DFT results

Within r2SCAN meta-GGA, a cubic BaTaO3(111) slab in Pm-3m, cubic is found to have a work function of 2.44 eV.

a hexagonal HgCd2(11-22) slab in P6_3/mmc, hexagonal was studied in r2SCAN+rVV10, where its work function equals 4.19 eV.

a trigonal Li3Mn3Sn2(0001) slab in P-3m1, trigonal was studied in r2SCAN meta-GGA, where its work function equals 3.72 eV.

an orthorhombic VW(151) slab in Cmmm, orthorhombic was studied in GGA-PBEsol, where its work function equals 4.56 eV.